Calculated properties

- baddeleyite-type hafnia, vacancy–W defect pair ($\mathrm{V_{Hf}}$–$\mathrm{W_{Hf}}$), N↑ − N↓ equivalent to 0 μB at q = 0 and 1 μB at q = -1: HSE06 hybrid DFT (remark: one charge is never the lowest (negative U); the carrier changes its orbital on the way; one vibration describes it poorly; the host also self-traps holes; such barriers missed their lab check, and real ones can be far lower) classical barrier for hole capture at charge state -1 (configuration-coordinate diagram) 0.57 eV